Computed values

crystal & space group & system & method & remark & volume [Å³ per atom] \\
\hline
Mo4S3Se5 & Pm & -0.5% uniaxial strain along [100] & GFN1-xTB (tight binding) & doubtful: it relaxed to a cell whose proportions differ from the given one's by over 8% & 19.3 \\